DFT results

| Formula | Space group | Case | Method | Remark | Result |
|---|---|---|---|---|---|
| Zn4Te3Se | P-43m | - | SevenNet-0 (machine-learned potential) | - | bulk modulus B 44 GPa |
| ScAgSn | No. 157 | In on the Sn site (In<sub>Sn</sub>) (next to 6 Ag and 3 Sc), 1 in 9 | r²SCAN | - | a-axis length 7.152 Å; c-axis lattice parameter 4.324 Å; average distance from the impurity site to the 9 nearest atoms 2.877 Å; relative change in mean atomic volume -0.116 % |
| HfZrSe4 | C2/m | - | GLLB-SC | - | hole effective mass m<sub>h</sub>* harmonically averaged over directions 0.414 m_e |
| (10-11)-oriented CaCd<sub>2</sub>Sb<sub>2</sub> surface | No. 164 | 14.2 Å film | PBEsol | - | VBM depth below vacuum 4.4 eV |
| (11-20)-oriented Si<sub>2</sub>CGe surface | No. 156 | 6.8 Å film | SevenNet-0 (machine-learned potential) | - | surface formation energy 0.6 J/m² |
| (1 1 0)-oriented zinc-blende aluminum monophosphide surface | - | 5.8 Å film | PW91 | doubtful: it includes the strain energy of another functional's geometry | surface formation energy 1.0 J/m² |
| SnSi<sub>5</sub> | No. 6 | - | MACE-MPA-0 (machine-learned potential) | - | cell volume per atom 23 Å³/atom |
| (1 0 0)-oriented ordered InP<sub>0.2</sub>As<sub>0.8</sub> surface | No. 119 | 6.4 Å film | PBEsol | - | VBM depth below vacuum 4.9 eV |
| (11-20)-oriented TiSiC<sub>2</sub> surface | No. 160 | 9.5 Å film | PBE | doubtful: it includes the strain energy of another functional's geometry | surface formation energy 1.9 J/m² |
| GeSi4C5 | I-4 | In substituting for Ge, 1 in 4 | PBEsol | - | ΔE<sub>sub</sub> 2.7 eV |
| Zn2SnGeO6 | R3 | neutral Ge vacancy, 40-atom cell, from the pure elements | PBEsol | doubtful: it includes the strain energy of another functional's geometry | formation energy E<sub>f</sub> 9.4 eV |
| Ga<sub>4</sub>Al<sub>2</sub>P<sub>5</sub>N | No. 5 | - | PET-OMAD-S+D3(BJ) (machine-learned potential) | - | longitudinal acoustic velocity (polycrystalline average) 6.441 km s⁻¹; transverse sound velocity v<sub>t</sub> of the polycrystalline aggregate 3.543 km s⁻¹; Θ<sub>D</sub> (elastic) 450.2 K |